compound  symmetry  system  method  remark  E_rel (q = +2, from the q = +1 geometry) [eV]  HR factor, q = +2, starting at the q = +1 geometry  ħΩ (charge +2, +2/+1 configuration coordinate) [meV]  E_rel (q = +1, from the q = +2 geometry) [eV]  HR factor, q = +1, starting at the q = +2 geometry  ħΩ (charge +1, +2/+1 configuration coordinate) [meV]
monoclinic HfO2  P21/c  S on O's site, on the O site with 3 Hf neighbours at a mean 2.08 Å, net spin 0 μB at charge +2 and 1 μB at charge +1  r²SCAN  it has rearranged away from the named sites; one charge is never the lowest (negative U); such values missed their lab check  1.94  39  46  2.25  85  24